Computed values

crystal & case & functional & remark & ΔQ (+1/0) [amu^½ Å] & maximum atomic displacement between charge states +1 and 0 [angstrom] \\
\hline
diamond-cubic Ge & Sn substitutional neighboring a S substitutional, net spin 1 μB at charge +1 and 0 μB at charge 0 & hybrid DFT (HSE06) & it has rearranged away from the named sites & 8.61 & 1.17 \\